Relaxed structures from a DFT study of these cases:
- B on Si's site with added H near the interface of pseudomorphic Si0.75Ge0.25 on Si(001)
- B on Si's site near the interface of pseudomorphic Si0.75Ge0.25 on Si(001)

They can include metastable forms and reference structures, such as a clean host or a free molecule. Learned potentials proposed many of the starting structures, and made any amorphous part.

A periodic cell (BGe30HSi209, charge -2), relaxed in r2SCAN:
241
Lattice="12.174 0 0 0 12.174 0 0 0 32.9198" pbc="T T T"
Si 7.907 0.598 0.697
Si 11.552 1.855 0.701
Si 3.031 3.032 0.719
Si 6.672 4.285 0.698
Ge 10.33 5.474 0.72
Si 1.82 6.679 0.715
Si 5.466 7.925 0.718
Ge 9.112 9.129 0.731
Ge 0.615 10.31 0.703
Si 4.262 11.564 0.723
Ge 12.163 0.026 2.103
Si 3.651 1.214 2.087
Ge 7.301 2.442 2.094
Si 10.949 3.632 2.111
Si 2.4 4.848 2.07
Si 6.099 6.106 2.067
Si 9.735 7.297 2.14
Si 1.215 8.472 2.108
Si 4.851 9.739 2.096
Si 8.464 10.978 2.1
Si 1.853 0.607 3.467
Si 5.46 1.796 3.472
Si 9.15 3.03 3.495
Si 0.584 4.282 3.454
Ge 4.244 5.496 3.451
Si 7.896 6.692 3.467
Si 11.571 7.89 3.486
Si 3.029 9.122 3.46
Si 6.666 10.354 3.476
Ge 10.282 11.578 3.528
Si 7.29 8.514 4.801
Si 10.961 9.706 4.838
Si 2.441 10.956 4.813
Si 6.095 0.011 4.855
Si 9.678 1.253 4.932
Ge 1.175 2.431 4.855
Ge 4.881 3.628 4.891
Ge 8.505 4.853 4.895
Si 12.169 6.074 4.868
Si 3.609 7.32 4.855
Si 2.998 3.086 6.25
Si 1.82 6.678 6.234
Ge 5.479 7.886 6.22
Ge 9.128 9.082 6.215
Ge 0.611 10.359 6.23
Si 4.255 11.567 6.17
Si 7.844 0.679 6.295
Si 11.518 1.828 6.28
Si 6.696 4.207 6.337
Si 10.372 5.463 6.265
Si 3.441 1.159 7.459
Si 12.15 0.018 7.641
Si 10.947 3.649 7.65
Si 2.433 4.88 7.644
Si 6.078 6.053 7.635
Si 9.718 7.251 7.63
Si 1.209 8.493 7.588
Ge 4.89 9.786 7.623
Ge 8.526 10.98 7.619
Si 7.188 2.407 7.793
H 4.714 1.556 8.425
Si 1.793 0.604 9.014
Si 9.112 3.04 9.01
Si 0.613 4.259 9.006
Si 4.296 5.378 9.005
Si 7.897 6.671 8.988
Ge 11.557 7.915 9.009
Ge 3.014 9.117 9.006
Si 6.7 10.431 9.025
Si 10.359 11.581 9.034
B 5.742 1.952 9.179
Ge 6.13 0.211 10.295
Si 4.986 3.504 10.295
Si 9.746 1.229 10.38
Si 1.28 2.458 10.369
Si 8.499 4.862 10.366
Si 0.04 6.075 10.389
Ge 3.683 7.227 10.404
Ge 7.308 8.546 10.374
Si 10.962 9.768 10.413
Si 2.409 10.969 10.383
Ge 11.614 1.799 11.748
Si 3.124 3.04 11.712
Si 6.699 4.251 11.742
Ge 10.337 5.516 11.74
Ge 4.279 11.624 11.715
Si 7.959 0.641 11.782
Si 1.829 6.667 11.79
Si 5.51 7.876 11.79
Si 9.145 9.168 11.778
Si 0.625 10.343 11.768
Si 3.626 1.239 13.137
Si 7.346 2.463 13.129
Si 2.487 4.844 13.116
Si 6.108 6.059 13.148
Si 9.71 7.344 13.139
Si 1.257 8.522 13.117
Ge 4.899 9.738 13.148
Si 8.537 10.981 13.146
Ge 10.973 3.661 13.176
Si 0.028 12.135 13.162
Si 1.847 0.575 14.512
Ge 5.492 1.834 14.516
Si 9.111 3.077 14.541
Si 0.681 4.253 14.5
Si 4.279 5.479 14.516
Si 7.919 6.701 14.52
Ge 11.571 7.95 14.505
Si 3.043 9.121 14.53
Si 6.743 10.361 14.54
Si 10.364 11.559 14.51
Ge 9.734 1.221 15.907
Ge 1.246 2.418 15.91
Si 4.887 3.682 15.912
Si 8.529 4.892 15.904
Ge 0.043 6.068 15.91
Si 3.674 7.303 15.886
Si 7.325 8.523 15.89
Si 10.958 9.774 15.917
Si 2.446 10.943 15.895
Si 6.098 12.155 15.913
Si 7.892 0.596 17.296
Si 11.573 1.83 17.308
Si 3.091 3.056 17.292
Si 6.711 4.276 17.271
Si 10.347 5.468 17.282
Si 1.881 6.709 17.293
Si 5.496 7.919 17.253
Si 9.141 9.131 17.268
Si 0.62 10.36 17.269
Si 4.266 11.557 17.264
Si 0.012 -0.001 18.648
Si 3.672 1.213 18.636
Si 7.309 2.442 18.637
Si 2.457 4.873 18.649
Si 6.098 6.098 18.633
Si 9.754 7.307 18.634
Si 1.233 8.532 18.635
Si 4.878 9.735 18.63
Si 8.524 10.947 18.645
Si 10.961 3.655 18.653
Si 1.842 0.614 20
Si 5.49 1.827 20.005
Si 9.134 3.041 20.007
Si 0.621 4.268 20.002
Si 4.28 5.485 20.007
Si 7.925 6.702 19.997
Si 11.58 7.915 19.995
Si 3.055 9.136 20
Si 6.699 10.342 20.003
Si 10.355 11.561 20.002
Si 9.744 1.213 21.364
Si 1.226 2.438 21.362
Si 4.878 3.653 21.365
Si 8.526 4.872 21.361
Si 0.008 6.091 21.364
Si 3.659 7.309 21.365
Si 7.31 8.519 21.366
Si 10.964 9.736 21.363
Si 2.446 10.96 21.364
Si 6.096 12.172 21.363
Si 7.92 0.605 22.727
Si 11.572 1.827 22.723
Si 3.049 3.048 22.726
Si 6.703 4.261 22.727
Si 10.354 5.48 22.723
Si 1.833 6.7 22.727
Si 5.484 7.914 22.728
Si 9.137 9.13 22.726
Si 0.616 10.351 22.723
Si 4.269 11.569 22.727
Si 0.003 0.001 24.086
Si 3.655 1.22 24.087
Si 7.309 2.432 24.087
Si 10.96 3.652 24.086
Si 2.437 4.871 24.087
Si 6.089 6.086 24.089
Si 9.742 7.303 24.088
Si 1.22 8.524 24.087
Si 4.874 9.74 24.088
Si 8.526 10.954 24.091
Si 1.828 0.612 25.448
Si 5.481 1.827 25.448
Si 9.133 3.042 25.449
Si 0.61 4.263 25.449
Si 4.262 5.479 25.449
Si 11.567 7.914 25.449
Si 3.046 9.134 25.448
Si 7.916 6.695 25.45
Si 6.698 10.348 25.451
Si 10.352 11.567 25.45
Si 9.739 1.217 26.813
Si 1.216 2.437 26.812
Si 4.868 3.651 26.809
Si 8.519 4.865 26.811
Si 12.172 6.087 26.813
Si 3.65 7.306 26.808
Si 7.305 8.52 26.811
Si 10.956 9.739 26.812
Si 2.434 10.959 26.811
Si 6.084 12.172 26.811
Si 7.909 0.608 28.172
Si 11.565 1.828 28.176
Si 3.043 3.046 28.174
Si 6.691 4.258 28.173
Si 10.344 5.474 28.172
Si 1.825 6.699 28.172
Si 5.476 7.911 28.169
Si 9.129 9.132 28.173
Si 0.609 10.35 28.173
Si 4.258 11.567 28.176
Si -0.001 -0.001 29.535
Si 3.647 1.22 29.538
Si 7.294 2.43 29.537
Si 10.951 3.651 29.541
Si 2.432 4.872 29.532
Si 6.074 6.083 29.532
Si 9.73 7.299 29.53
Si 1.216 8.524 29.535
Si 4.866 9.735 29.53
Si 8.516 10.958 29.537
Si 1.823 0.609 30.901
Si 5.47 1.827 30.907
Si 9.118 3.039 30.898
Si 0.61 4.262 30.895
Si 4.252 5.481 30.904
Si 7.897 6.697 30.888
Si 11.558 7.905 30.885
Si 3.047 9.126 30.898
Si 6.687 10.349 30.895
Si 10.345 11.57 30.894
Si 8.484 4.865 32.242
Si 7.269 8.514 32.249
Si 10.942 9.729 32.231
Si 9.733 1.217 32.265
Si 1.211 2.437 32.264
Si 4.85 3.652 32.27
Si 0.01 6.092 32.252
Si 3.644 7.304 32.277
Si 2.462 10.961 32.253
Si 6.08 12.17 32.265

A periodic cell (BGe30HSi209), relaxed in r2SCAN:
241
Lattice="12.174 0 0 0 12.174 0 0 0 32.9198" pbc="T T T"
Si 7.908 0.599 0.698
Si 11.553 1.854 0.702
Si 3.031 3.033 0.719
Si 6.673 4.286 0.699
Ge 10.334 5.475 0.723
Si 1.824 6.681 0.715
Si 5.466 7.926 0.718
Ge 9.113 9.129 0.732
Ge 0.615 10.311 0.704
Si 4.262 11.564 0.723
Ge 12.162 0.026 2.103
Si 3.651 1.216 2.088
Ge 7.302 2.443 2.093
Si 10.952 3.632 2.115
Si 2.404 4.85 2.074
Si 6.101 6.107 2.068
Si 9.737 7.298 2.14
Si 1.217 8.475 2.112
Si 4.853 9.741 2.099
Si 8.465 10.979 2.099
Si 1.85 0.608 3.467
Si 5.461 1.797 3.471
Si 9.149 3.03 3.494
Si 0.589 4.282 3.461
Ge 4.247 5.498 3.454
Si 7.899 6.693 3.467
Si 11.572 7.892 3.486
Si 3.03 9.123 3.465
Si 6.667 10.354 3.476
Ge 10.282 11.578 3.527
Si 7.291 8.515 4.803
Si 10.959 9.708 4.837
Si 2.438 10.96 4.813
Si 6.095 0.013 4.854
Si 9.677 1.254 4.93
Ge 1.177 2.429 4.861
Ge 4.884 3.628 4.89
Ge 8.507 4.855 4.894
Si 12.169 6.076 4.87
Si 3.609 7.321 4.856
Si 1.819 6.68 6.236
Ge 5.479 7.888 6.219
Ge 9.127 9.082 6.216
Ge 0.607 10.359 6.23
Si 4.257 11.566 6.171
Si 7.845 0.677 6.296
Si 11.513 1.83 6.28
Si 3.003 3.091 6.253
Si 6.696 4.212 6.335
Si 10.371 5.465 6.265
Si 3.449 1.161 7.475
Si 12.145 0.021 7.638
Si 2.428 4.883 7.648
Si 6.076 6.056 7.635
Si 9.716 7.253 7.63
Si 1.207 8.496 7.593
Ge 4.887 9.785 7.625
Ge 8.527 10.979 7.619
Si 10.94 3.651 7.652
Si 7.184 2.408 7.786
H 4.705 1.541 8.419
Si 1.787 0.607 9.021
Si 9.107 3.04 9.014
Si 0.605 4.262 9.009
Si 4.291 5.384 9.006
Si 7.895 6.673 8.988
Ge 11.553 7.917 9.01
Ge 3.013 9.117 9.008
Si 6.697 10.432 9.023
Si 10.359 11.581 9.035
B 5.731 1.955 9.173
Ge 6.119 0.21 10.295
Si 4.972 3.507 10.294
Si 9.744 1.23 10.382
Si 1.272 2.463 10.372
Si 8.495 4.865 10.368
Si 0.034 6.079 10.391
Ge 3.679 7.231 10.408
Ge 7.305 8.549 10.375
Si 10.959 9.768 10.415
Si 2.405 10.969 10.384
Si 3.116 3.041 11.716
Si 6.693 4.251 11.742
Ge 10.332 5.518 11.742
Ge 4.271 11.627 11.718
Si 7.951 0.643 11.781
Ge 11.608 1.801 11.753
Si 1.823 6.67 11.792
Si 5.506 7.88 11.791
Si 9.14 9.169 11.779
Si 0.619 10.345 11.771
Si 3.62 1.242 13.141
Si 7.34 2.464 13.129
Si 2.481 4.847 13.118
Si 6.102 6.061 13.145
Si 9.706 7.346 13.141
Si 1.251 8.524 13.122
Ge 4.892 9.741 13.149
Si 8.529 10.983 13.145
Ge 10.969 3.664 13.178
Si 0.022 12.137 13.166
Si 1.84 0.578 14.516
Ge 5.487 1.835 14.517
Si 9.107 3.078 14.542
Si 0.675 4.255 14.503
Si 4.274 5.481 14.517
Si 7.912 6.701 14.519
Ge 11.564 7.951 14.507
Si 3.037 9.123 14.532
Si 6.735 10.363 14.541
Si 10.357 11.562 14.511
Ge 9.729 1.224 15.909
Ge 1.24 2.421 15.913
Si 4.882 3.684 15.913
Si 8.524 4.894 15.906
Ge 0.037 6.071 15.912
Si 3.669 7.305 15.888
Si 7.318 8.525 15.892
Si 10.952 9.777 15.917
Si 2.441 10.946 15.896
Si 6.092 12.157 15.915
Si 7.887 0.598 17.298
Si 11.567 1.832 17.309
Si 3.086 3.057 17.293
Si 6.706 4.278 17.273
Si 10.342 5.47 17.284
Si 1.875 6.71 17.292
Si 5.49 7.921 17.256
Si 9.135 9.132 17.268
Si 0.614 10.362 17.269
Si 4.261 11.559 17.266
Si 0.007 0.001 18.649
Si 3.668 1.216 18.638
Si 7.304 2.444 18.639
Si 6.094 6.1 18.635
Si 9.749 7.309 18.634
Si 1.228 8.534 18.635
Si 4.874 9.738 18.632
Si 8.52 10.949 18.645
Si 10.956 3.657 18.655
Si 2.453 4.876 18.651
Si 1.837 0.615 20.002
Si 5.485 1.828 20.006
Si 9.129 3.043 20.008
Si 0.616 4.269 20.003
Si 4.275 5.486 20.009
Si 7.92 6.703 19.998
Si 11.575 7.917 19.996
Si 3.05 9.138 20.002
Si 6.695 10.344 20.004
Si 10.35 11.562 20.003
Si 6.093 0 21.365
Si 9.74 1.215 21.365
Si 1.222 2.44 21.363
Si 4.875 3.655 21.368
Si 8.522 4.874 21.363
Si 0.005 6.093 21.364
Si 3.656 7.31 21.366
Si 7.307 8.522 21.367
Si 10.961 9.738 21.364
Si 2.442 10.962 21.365
Si 7.917 0.606 22.729
Si 11.568 1.828 22.723
Si 3.046 3.049 22.727
Si 6.7 4.262 22.729
Si 10.351 5.481 22.723
Si 1.829 6.701 22.727
Si 5.481 7.915 22.729
Si 9.134 9.131 22.727
Si 0.613 10.351 22.724
Si 4.266 11.569 22.728
Si 0.001 0.002 24.087
Si 3.653 1.221 24.088
Si 7.307 2.434 24.088
Si 10.957 3.654 24.086
Si 2.435 4.873 24.089
Si 6.087 6.088 24.09
Si 9.74 7.304 24.088
Si 1.218 8.526 24.089
Si 4.872 9.742 24.089
Si 8.524 10.956 24.092
Si 1.826 0.613 25.45
Si 5.479 1.827 25.449
Si 9.132 3.042 25.45
Si 0.608 4.263 25.45
Si 3.044 9.134 25.449
Si 4.26 5.479 25.45
Si 7.914 6.695 25.451
Si 11.565 7.915 25.45
Si 6.696 10.348 25.452
Si 10.35 11.567 25.452
Si 6.084 0 26.812
Si 9.738 1.218 26.816
Si 1.216 2.438 26.813
Si 4.868 3.652 26.811
Si 8.518 4.866 26.812
Si 12.171 6.088 26.814
Si 3.65 7.306 26.809
Si 7.305 8.521 26.812
Si 10.956 9.74 26.814
Si 2.434 10.96 26.811
Si 7.908 0.609 28.174
Si 11.565 1.829 28.178
Si 3.043 3.046 28.174
Si 6.69 4.258 28.174
Si 10.343 5.475 28.173
Si 1.825 6.699 28.173
Si 5.476 7.911 28.169
Si 9.129 9.132 28.175
Si 0.609 10.349 28.173
Si 4.257 11.567 28.176
Si 0 0 29.536
Si 3.648 1.221 29.54
Si 7.294 2.431 29.538
Si 10.952 3.653 29.543
Si 2.433 4.873 29.534
Si 6.075 6.084 29.533
Si 9.73 7.3 29.532
Si 1.217 8.524 29.536
Si 4.868 9.736 29.53
Si 8.517 10.959 29.538
Si 1.823 0.61 30.902
Si 5.47 1.827 30.908
Si 9.119 3.039 30.898
Si 0.61 4.263 30.898
Si 4.252 5.481 30.905
Si 7.898 6.697 30.891
Si 11.559 7.907 30.887
Si 3.048 9.127 30.899
Si 6.687 10.349 30.896
Si 10.345 11.57 30.895
Si 8.488 4.866 32.245
Si 10.943 9.731 32.233
Si 9.734 1.217 32.266
Si 1.212 2.437 32.265
Si 4.851 3.654 32.271
Si 0.012 6.094 32.254
Si 3.646 7.305 32.276
Si 7.271 8.515 32.252
Si 2.462 10.961 32.253
Si 6.08 12.171 32.267

A periodic cell (BGe30HSi209), relaxed in r2SCAN:
241
Lattice="12.174 0 0 0 12.174 0 0 0 32.9198" pbc="T T T"
Si 7.913 0.605 0.7
Si 11.562 1.86 0.708
Si 3.036 3.043 0.717
Si 6.68 4.291 0.702
Ge 10.334 5.489 0.718
Si 1.83 6.707 0.722
Si 5.47 7.943 0.713
Ge 9.116 9.139 0.733
Ge 0.622 10.321 0.709
Si 4.268 11.573 0.723
Ge 0.001 0.034 2.115
Si 3.659 1.226 2.087
Ge 7.309 2.446 2.1
Si 10.946 3.645 2.105
Si 2.405 4.864 2.064
Si 6.115 6.127 2.055
Si 9.742 7.309 2.141
Si 1.235 8.502 2.133
Si 4.859 9.753 2.102
Si 8.472 10.987 2.104
Si 0.578 4.31 3.441
Ge 4.251 5.534 3.426
Si 1.87 0.616 3.478
Si 5.467 1.789 3.475
Si 9.159 3.032 3.502
Si 7.906 6.699 3.47
Si 11.576 7.91 3.487
Si 3.047 9.172 3.496
Si 6.673 10.36 3.478
Ge 10.29 11.585 3.531
Ge 1.147 2.447 4.83
Ge 4.922 3.666 4.849
Si 7.301 8.52 4.806
Si 10.971 9.721 4.846
Si 6.108 0.007 4.871
Si 9.697 1.256 4.941
Ge 8.508 4.855 4.899
Si 12.163 6.092 4.869
Si 3.614 7.34 4.853
Si 2.481 11.012 4.88
Si 2.939 3.334 6.09
Si 1.805 6.731 6.227
Ge 5.49 7.871 6.216
Ge 9.138 9.087 6.221
Ge 0.619 10.385 6.238
Si 7.861 0.676 6.295
Si 11.528 1.836 6.299
Si 6.703 4.198 6.347
Si 10.371 5.467 6.267
Si 4.306 11.618 6.263
H 3.258 2.142 7.056
Si 6.075 6.042 7.638
Si 9.717 7.252 7.633
Si 1.207 8.526 7.603
Ge 4.916 9.759 7.629
Ge 8.555 10.985 7.627
Si 0.051 0.047 7.659
Si 10.913 3.647 7.657
Si 2.397 4.956 7.661
Si 7.107 2.36 7.788
Si 3.979 1.03 7.995
Si 1.893 0.595 9.048
B 5.516 1.851 9.019
Si 9.056 3.013 8.995
Si 0.589 4.242 9.01
Si 4.29 5.364 9.009
Si 7.896 6.658 8.989
Ge 11.556 7.911 9.013
Ge 3.028 9.112 9.018
Si 6.72 10.408 9.03
Si 10.404 11.591 9.031
Si 4.936 3.43 10.239
Ge 6.079 0.188 10.264
Si 9.732 1.223 10.372
Si 1.276 2.44 10.375
Si 8.479 4.84 10.361
Si 0.028 6.065 10.392
Ge 3.677 7.213 10.411
Ge 7.31 8.526 10.382
Si 10.957 9.763 10.415
Si 2.396 10.939 10.421
Ge 11.596 1.792 11.742
Si 3.108 3.033 11.716
Si 6.655 4.212 11.701
Ge 10.318 5.5 11.735
Ge 4.27 11.596 11.734
Si 7.924 0.635 11.754
Si 1.817 6.654 11.794
Si 5.503 7.863 11.793
Si 9.139 9.158 11.78
Si 0.605 10.32 11.789
Si 3.615 1.228 13.137
Si 7.327 2.453 13.113
Si 2.478 4.835 13.122
Si 6.091 6.028 13.125
Si 9.701 7.33 13.137
Si 1.243 8.503 13.132
Si 8.512 10.977 13.13
Ge 10.964 3.653 13.174
Ge 4.892 9.718 13.161
Si 0.011 12.13 13.162
Si 1.833 0.567 14.512
Ge 5.481 1.823 14.512
Si 9.096 3.066 14.529
Si 0.669 4.243 14.502
Si 4.271 5.469 14.516
Si 7.901 6.68 14.504
Ge 11.555 7.932 14.511
Si 3.031 9.108 14.537
Si 6.734 10.349 14.543
Si 10.342 11.555 14.501
Ge 9.719 1.216 15.902
Ge 1.235 2.41 15.911
Si 4.878 3.672 15.911
Si 8.518 4.881 15.898
Ge 0.032 6.056 15.915
Si 3.666 7.292 15.891
Si 7.314 8.507 15.885
Si 10.942 9.768 15.909
Si 2.434 10.936 15.894
Si 6.087 12.147 15.912
Si 7.881 0.59 17.295
Si 11.559 1.823 17.304
Si 3.081 3.049 17.291
Si 6.701 4.269 17.27
Si 10.334 5.457 17.281
Si 1.87 6.699 17.293
Si 5.487 7.912 17.255
Si 9.129 9.12 17.264
Si 0.605 10.354 17.264
Si 4.255 11.551 17.263
Si 3.664 1.208 18.636
Si 7.3 2.436 18.637
Si 6.091 6.092 18.633
Si 9.746 7.299 18.632
Si 1.223 8.527 18.631
Si 4.87 9.731 18.629
Si 8.515 10.94 18.64
Si 0.001 12.168 18.645
Si 10.95 3.648 18.653
Si 2.45 4.867 18.651
Si 1.831 0.609 19.998
Si 5.481 1.823 20.005
Si 9.124 3.037 20.007
Si 0.612 4.263 20.002
Si 4.272 5.48 20.007
Si 7.917 6.697 19.997
Si 11.571 7.91 19.994
Si 3.046 9.133 19.998
Si 6.691 10.339 20.002
Si 10.345 11.556 19.999
Si 9.737 1.21 21.364
Si 1.219 2.435 21.361
Si 4.873 3.651 21.367
Si 8.52 4.869 21.362
Si 0.003 6.088 21.363
Si 3.653 7.307 21.363
Si 7.304 8.518 21.366
Si 10.958 9.733 21.361
Si 2.44 10.958 21.363
Si 6.091 12.17 21.364
Si 7.914 0.604 22.728
Si 11.565 1.825 22.722
Si 3.043 3.046 22.725
Si 6.698 4.261 22.728
Si 10.349 5.479 22.722
Si 1.827 6.698 22.726
Si 5.478 7.913 22.727
Si 9.132 9.129 22.726
Si 0.61 10.349 22.722
Si 4.263 11.568 22.726
Si 0 0.001 24.086
Si 3.652 1.22 24.087
Si 7.306 2.433 24.088
Si 10.957 3.653 24.085
Si 2.434 4.872 24.088
Si 6.086 6.087 24.089
Si 9.74 7.303 24.088
Si 1.217 8.525 24.087
Si 4.871 9.741 24.088
Si 8.524 10.955 24.091
Si 1.825 0.614 25.448
Si 5.478 1.828 25.448
Si 9.131 3.044 25.449
Si 0.607 4.265 25.45
Si 4.26 5.48 25.45
Si 11.565 7.916 25.45
Si 3.043 9.136 25.448
Si 7.914 6.696 25.45
Si 6.696 10.349 25.451
Si 10.349 11.569 25.452
Si 6.085 0.003 26.811
Si 9.741 1.222 26.816
Si 1.217 2.44 26.813
Si 4.869 3.654 26.811
Si 8.52 4.869 26.812
Si 12.172 6.091 26.814
Si 3.65 7.309 26.808
Si 7.305 8.523 26.812
Si 10.957 9.742 26.813
Si 2.434 10.963 26.81
Si 7.91 0.614 28.173
Si 11.567 1.834 28.18
Si 3.044 3.05 28.174
Si 6.692 4.263 28.175
Si 10.344 5.479 28.175
Si 1.826 6.703 28.173
Si 5.476 7.916 28.168
Si 9.13 9.137 28.175
Si 0.61 10.354 28.172
Si 4.258 11.572 28.175
Si 0.003 0.005 29.537
Si 3.651 1.226 29.54
Si 7.299 2.437 29.539
Si 10.956 3.66 29.546
Si 2.436 4.879 29.536
Si 6.077 6.091 29.532
Si 9.732 7.306 29.533
Si 1.219 8.531 29.536
Si 4.87 9.742 29.529
Si 8.521 10.966 29.537
Si 1.826 0.616 30.902
Si 5.473 1.834 30.908
Si 9.124 3.045 30.901
Si 0.615 4.274 30.903
Si 4.255 5.488 30.906
Si 7.898 6.705 30.89
Si 11.562 7.916 30.887
Si 3.05 9.135 30.897
Si 6.69 10.359 30.893
Si 10.349 11.576 30.897
Si 8.489 4.874 32.243
Si 7.276 8.527 32.249
Si 10.949 9.739 32.238
Si 6.086 0.005 32.267
Si 9.741 1.223 32.271
Si 1.216 2.444 32.265
Si 4.857 3.662 32.272
Si 0.018 6.109 32.259
Si 3.65 7.315 32.274
Si 2.467 10.969 32.254
